First-principles data

formula & symmetry & system & functional & remark & result \\
\hline
rhombohedral TlInBr$_3$ & R3 & Cd dopant on an In site (site 2 of 2), 1 in every 6 substituted & DD-r²SCANH & doubtful & net spin magnetisation per cell 0.500 μB; largest atomic spin magnetic moment 0.192 μB \\
monoclinic MgCu$_2$SiSTe$_3$ & Cm & I dopant on a Te site (site 1 of 2), 1 in every 12 substituted & r²SCAN+D4 & - & net spin magnetisation per cell 1 μB; largest atomic spin magnetic moment 0.199 μB \\
wolframite-type gallium orthotantalate & P2/c & Re dopant on a Ta site, 1 in every 4 substituted & vdW-DF2 & - & net spin magnetisation per cell 2 μB; largest atomic spin magnetic moment 1.318 μB \\
zinc-blende AlAs & F-43m & Ir substituting for Al, 1 in 27 & GGA-PBEsol & doubtful & net spin magnetisation per cell 0.248 μB; largest atomic spin magnetic moment 0.075 μB \\
beta-selenious anhydride & - & Fe dopant on a Se site (site 1 of 2), 6.25% Fe-doped & r²SCAN+rVV10 & - & net spin magnetisation per cell 4 μB; largest atomic spin magnetic moment 2.940 μB \\
monoclinic potassium trichlorogermanate & P2$_1$/m & Sb dopant on a Ge site, 1 in every 6 substituted & LDA & - & net spin magnetisation per cell 1 μB; largest atomic spin magnetic moment 0.643 μB \\
Ba3NbFe2O9 & P-3m1 & La substituting for Ba (site 2 of 2), 16.7% La & HSE & doubtful: the cells may be in different spin or electronic states, so their differences needn't come from the stated change & net spin magnetisation per cell 17 μB \\
Fr2PdF4 & P4/mmm & Cu substituting for Pd, 1 in 4 & BEEF-vdW & - & net spin magnetisation per cell 0.999 μB; largest atomic spin magnetic moment 0.649 μB \\
Ba7F12Cl2 & P-6 & neutral F vacancy (next to 4 Ba and 5 F), 42-atom cell & r²SCAN & - & net spin magnetisation per cell 1 μB; largest atomic spin magnetic moment 0.045 μB \\
delafossite CuInO2 & R-3m & Nb substituting for In, 25% Nb & r²SCAN & doubtful: the moment doesn't fit the electron count, so bands are partly filled on this k-mesh & net spin magnetisation per cell 1.664 μB; largest atomic spin magnetic moment 1.176 μB \\
orthorhombic dilithium sulfate & Cmcm & N dopant on an O site (2-fold site), 1 in every 24 substituted & GGA-PBEsol & - & net spin magnetisation per cell 1 μB; largest atomic spin magnetic moment 0.472 μB \\
orthorhombic potassium trifluoromanganate & Pnma & O dopant on a F site (3-fold site), 8.33% O-doped & HSE & not the ground state & net spin magnetisation per cell 19 μB; largest atomic spin magnetic moment 4.436 μB \\